Simulation summary

Y4Ni3Zn [Pmm2, orthorhombic] by r2SCAN (remark: metallic, and in good metals electrons carry most of the heat) → Pugh's ratio B/G 3.42, longitudinal sound velocity vL 4.18 km s⁻¹, transverse elastic wave velocity vt 1.92 km s⁻¹, Debye-averaged speed of sound 2.16 km s⁻¹, Debye characteristic temperature 234 K, amorphous limit of the lattice thermal conductivity 0.59 W m-1 K-1
BaRhAsO6 [P312] by r2SCAN → net magnetization 0.00 μ_B/atom
RbMnScF6 [P312, trigonal] by r2SCAN+U → mean Rb Bader volume 27.7 Å³, mean Mn Bader volume 10.3 Å³, mean Sc Bader volume 8.2 Å³, mean F Bader volume 17.2 Å³
Rb3Na2Cl3F2 [I4/mmm] by r2SCAN+rVV10 → energy separation between the two highest valence bands 0.00 eV
AgIrTeO6 [P-31c, trigonal] by r2SCAN → Ag 4d electron count per atom (filled states) 9.7, occupied Ag 4d band center relative to the valence band maximum -1.95 eV, Ir 5d electron count per atom (filled states) 6.4, occupied Ir 5d band center relative to the valence band maximum -4.19 eV, Te 5s electron count per atom (filled states) 0.8, occupied Te 5s band center relative to the valence band maximum -10.46 eV
La3FeSiS7 [P6_3, hexagonal] by r2SCAN shifted to the HSE06 gap → refractive index n (λ → ∞) 2.67, high-frequency dielectric constant 7.11, optical constant n at 589 nm 2.97, static electronic birefringence 0.018, Δn(589 nm) 0.076, threshold energy for direct absorption of 1 per micrometer 1.60 eV
PrSi2 [I41/amd] by r2SCAN → Pr-5d N(EF) per eV per Pr atom 0.55, Si-3p N(EF) per eV per Si atom 0.23
KZn(HSO4)(SO4)·2H2O [P1, triclinic] by r2SCAN → modulus of the zinc nuclear quadrupole coupling e²Qq/h 3.01 MHz, maximum zinc nuclear quadrupole resonance (NQR) frequency 0.800 MHz
LaIrBN [P4/nmm, tetragonal] by r2SCAN → La-5d N(EF) per eV per La atom 0.22, La-4f N(EF) per eV per La atom 0.033, Ir-5d N(EF) per eV per Ir atom 0.28, B-2p N(EF) per eV per B atom 0.16, N-2p N(EF) per eV per N atom 0.059
Mg6PdIn2 [P-62m] by r2SCAN → mean Mg Bader volume 8.0 Å³, mean Pd Bader volume 47.5 Å³, mean In Bader volume 47.0 Å³
La7PdCl12 [P-1, triclinic] by HSE06 → theoretical band gap Eg 0.47 eV
SrCoRuO6 [P312, trigonal] by r2SCAN+U → effective mass of electrons in the (001) plane 1.6 m0, conduction-band effective mass along c 41 m0
C12H8N6O2S2 [P-1, triclinic] by r2SCAN+rVV10 → nearest-neighbour bond length d(H–N) 1.01 Å, nearest-neighbour bond length d(C–H) 1.08 Å, nearest-neighbour bond length d(O–N) 1.23 Å, nearest-neighbour bond length d(C–N) 1.34 Å, nearest-neighbour bond length d(N–S) 1.61 Å
CuInTiSe3 [P2_1/m, monoclinic] by r2SCAN → mean Cu Bader volume 12.9 Å³, mean In Bader volume 27.1 Å³, mean Ti Bader volume 9.9 Å³, mean Se Bader volume 28.4 Å³
H2ICl2 [C2/c] by r2SCAN+rVV10 → nearest-neighbour bond length d(H–Cl) 1.30 Å, minimum I–I interatomic distance 2.90 Å
Li4TmY3Se8 [R-3m, rhombohedral] by r2SCAN shifted to the HSE06 gap → refractive index n (λ → ∞) 2.45, high-frequency dielectric constant 6.02, optical constant n at 589 nm 2.62, static electronic birefringence 0.100, Δn(589 nm) 0.137, threshold energy for direct absorption of 1 per micrometer 3.55 eV